Computed values

| Crystal | Case | Method | Zn 4s share of the extra electron's orbital in the relaxed anion [%] | Cl 3p share of the extra electron's orbital in the relaxed anion [%] | O 2p share of the extra electron's orbital in the relaxed anion [%] | Share of the extra electron's orbital in the relaxed anion that lies outside the free atoms' occupied shells [%] | Root-mean-square radius of the extra electron's orbital in the relaxed anion [Å] |
|---|---|---|---|---|---|---|---|
| gaseous ZnCl(OEt) | name: chloro(ethoxo)zinc | ωB97M-V//ωB97X-D3(BJ) | 57 | 11 | 7 | 20 | 2.0 |